SiO2 on pseudomorphic Si0.5Ge0.5(001) with the in-plane lattice constant of Si, Si dangling bond (backed by two Si and one Ge, a model of the Pb1 centre) near the interface, 1.0 Å into the Si0.5Ge0.5 from interface 1 by HISS (remark: one site in one model; shallow levels aren't counted) => stable charge with the Fermi level at the VBM of Si0.5Ge0.5 0.00 e, stable charge with the Fermi level at the CBM of Si0.5Ge0.5 -1 e